Simulation summary

formula  symmetry  case  theory  result
Fr2KI3  P-3m1, No. 164  P3m1 site ordering, fraction of unlike pairs = 33%  hybrid DFT (HSE06)  theoretical density 4.223 g cm⁻³; mean distance to the closest neighbouring atom 3.801 Å; cell parameter a 5.404 Å; c-axis length 26.93 Å
Mo4C3  R-3m, No. 166  -  DFT (r2SCAN)  theoretical density 8.716 g cm⁻³; mean distance to the closest neighbouring atom 2.115 Å; cell parameter a 3.096 Å; c-axis length 28.91 Å; first-shell ⟨d⟩ at the Mo site 2.154 Å